First-principles data

compound  space group  system  theory  remark  result
In₆N₂PSb₃  Cm, No. 8  -  N12  -  electronic DOS in a window of about ±0.4 eV centered on the Fermi energy 0.214 states/eV per atom
C₅W₃Zr₃  Cm, No. 8  (001) in-plane biaxial strain of +2%, no out-of-plane cell relaxation  DFT-r2SCAN  -  electronic DOS in a window of about ±0.4 eV centered on the Fermi energy 0.377 states/eV per atom; ΔE vs. the undeformed cell 15.56 meV/atom; average in-plane stress (tensile positive) 9.623 GPa
Co2NiPd2Al5  P-1  -  HSEsol  -  electronic DOS in a window of about ±0.4 eV centered on the Fermi energy 0.377 states/eV per atom
Ge₈PdPt₃  Pm3̄m, No. 221  at the lattice parameters of PdPt₃Sn₈  DFT-r2SCAN  doubtful  electronic DOS in a window of about ±0.4 eV centered on the Fermi energy 0.458 states/eV per atom
C₄MoSi₂Ta  P3m1, No. 156  10% unlike-species pairs, P3m1 ordering  revTPSS  -  electronic DOS in a window of about ±0.4 eV centered on the Fermi energy 0.373 states/eV per atom
CrIrO₈Sc₂  Cmmm, No. 65  -  DFT-PBEsol  -  electronic DOS in a window of about ±0.4 eV centered on the Fermi energy 0.459 states/eV per atom; spin polarization ratio near the Fermi energy 19.95 %; max. atomic spin moment ms 1.369 Bohr magnetons
YGa12  Fm-3m  -  DFT (LDA)  -  electronic DOS in a window of about ±0.4 eV centered on the Fermi energy 0.215 states/eV per atom
LuScTe₂  P3̄m1, No. 164  -  DFT-PBEsol  -  electronic DOS in a window of about ±0.4 eV centered on the Fermi energy 0.521 states/eV per atom
Ge₂Mn  P4/mmm, No. 123  ↑↓↑↓ spin stacking of (001) planes  DFT-r2SCAN  -  electronic DOS in a window of about ±0.4 eV centered on the Fermi energy 0.445 states/eV per atom; max. atomic spin moment ms 3.193 Bohr magnetons; energy relative to the FM-initialized state 14.47 meV per Mn atom
Ti2NbCo6Ni3  R3m  -0.5% biaxial strain in the (11-20) plane  DFT-PBEsol  -  electronic DOS in a window of about ±0.4 eV centered on the Fermi energy 1.112 states/eV per atom; ΔE vs. the undeformed cell 0.759 meV/atom; average in-plane stress (tensile positive) -2.234 GPa
Ag₁₀AlCd  C2/m, No. 12  biaxially strained by -2.25% in the (010) plane  DFT-r2SCAN  -  electronic DOS in a window of about ±0.4 eV centered on the Fermi energy 0.264 states/eV per atom; average in-plane stress (tensile positive) -3.239 GPa
C₁₄H₁₀N₄Se₄  P1̄, No. 2  -  DFT-r2SCAN  -  electronic DOS in a window of about ±0.4 eV centered on the Fermi energy 0.125 states/eV per atom
Nb2Cu3Ir  P63/mmc  -  DFT-r2SCAN  -  electronic DOS in a window of about ±0.4 eV centered on the Fermi energy 0.848 states/eV per atom
Co₃HgZn₂Zr₃  Amm2, No. 38  50% unlike-species pairs, Pm ordering  DFT-HSE06  -  electronic DOS in a window of about ±0.4 eV centered on the Fermi energy 0.425 states/eV per atom; spin polarization ratio near the Fermi energy 17.67 %; max. atomic spin moment ms 1.870 Bohr magnetons
AlS₄W  C2/m, No. 12  -  DFT-PBEsol  -  electronic DOS in a window of about ±0.4 eV centered on the Fermi energy 0.190 states/eV per atom
Al₁₀TiW  P312, No. 149  biaxially strained by +0.5% in the (0001) plane  DFT-HSE06  -  electronic DOS in a window of about ±0.4 eV centered on the Fermi energy 0.274 states/eV per atom; spin polarization ratio near the Fermi energy -37.79 %